Simulation summary

According to r²SCAN, hexagonal Zr6GeBi2 (P-6) has a theoretical band gap of 0.0 eV.